Calculations on an ordered monolayer of the phosphonic acid C12H27O3P (R-PO(OH)2 → RPO3* + H2, R = dodecyl) on clean Au(111) single-crystal surface (3.92 molecules/nm², 2 per cell) with optB88-vdW on rev-vdW-DF2 geometries (remark: not checked against measurements; without the herringbone reconstruction) yield a reaction energy per molecule (from the uncoated surface and the gas, negative if favourable) of -0.17 eV.
With LAK on r2SCAN geometries, we obtain for a Ga atom (neighbours O at 1.86, 1.92, 1.92, 1.94 and 2.02 Å; nearest metal Ga at 2.82 Å; 4.04 Å from the defect) at interstitial H (charge 0; as H on metal; nearest metals Ga at 2.0 Å, Ga at 2.4 Å, Ga at 2.9 Å, Ga at 3.0 Å and Ga at 3.0 Å) in a-GaZnO (Ga:Zn = 5:1) (remark: a learned potential made the glass; this form is never the stable one in HSE06) a net s spin on the atom (in its PAW sphere) of 0.001 electrons, a net p spin on the atom (in its PAW sphere) of 0.002 electrons and a net d spin on the atom (in its PAW sphere) of 0.001 electrons.
With rev-vdW-DF2, we obtain for HMe-amd adsorbed on Si-terminated MnP-type RhSi(011) (axes b < a < c) (HMe-amd: N,N'-dimethylacetamidine) a shortest bond from adsorbate N to surface Si of 1.87 Å, a longest C-N bond length within the adsorbate of 1.47 Å and a C-C bond length within the adsorbate of 1.50 Å.
With HSE06 on r2SCAN geometries, we obtain for an O atom (bonded to 4 In at 2.09 to 2.18 Å) in amorphous In2O3 (defect-free, quenched sample 4) (remark: such values missed their lab check; a learned potential made the glass) a quadrupole coupling C_Q of ¹⁷O of -2.21 MHz.
With r2SCAN+rVV10//rev-vdW-DF2, we obtain for TiCl<sub>4</sub> adsorbed on the Al-terminated (110) surface of γ-TiAl (remark: the same calculation in rev-vdW-DF2 missed its lab check; the slab's lower magnetic state isn't used) an adsorption energy (negative if bound) of -2.63 eV and a formation energy (against Ti(s), HCl(g) and H2(g)) of -7.67 eV.
Calculations on the reaction B-N + NH3 → B-NH2 + H-N of one molecule with one B-N bond in amorphous SiBCN with 8% H (modelled as Si28B24N54C8H10) (at one 1.58 Å bond picked as typical, with the attacked B bonded to 3 N, and the leaving N to 3 B and 1 Si at angles of 103°, 106° and 136° to the bond) with PBE0-D3(BJ) on r2SCAN+rVV10 geometries (remark: the same calculation in r2SCAN+rVV10 missed its lab check on reaction energies; the glass is a bond-switching model; other bonds change too; this glass's gap and easiest reactions may be those of defects) yield a reaction energy (from the free gas and the empty glass, negative if favourable) of 0.16 eV.
Calculations on O_i in a-In-Ga-O (In:Ga = 2:1) (site hosting a peroxide anion at net defect charge 0, cation–O distances 2.07 Å (Ga), 2.31 and 2.55 Å (both In) for one atom, 2.14 and 2.19 Å (both In) for the other) with HISS (remark: a learned potential made the glass; not checked against measurements, and a related check on crystals missed; a single hole may be bound too weakly; one site in one model) yield a transition level below conduction band (0/-1) of 0.48 eV, a transition level below conduction band (-1/-2) of 1.77 eV, a transition level above valence band (0/-1) of 2.92 eV and a transition level above valence band (-1/-2) of 1.62 eV.
With HSE06 ΔSCF, we obtain for an O atom (bonded to 3 Al at 1.76 to 2.08 Å; 4.8 Å from the defect's centre; 3.5 Å into the amorphous Al2O3 from the interface) at an O vacancy (charge 0; 5.4 Å into the amorphous Al2O3 from the interface) in a stack of amorphous Al2O3 on β-Ga2O3(-201) (remark: atoms' shifts narrowly missed their lab check; one small model of the interface; the glass has partly ordered) a core-level O 1s binding-energy shift (relative to the same atom without the defect) of -0.07 eV.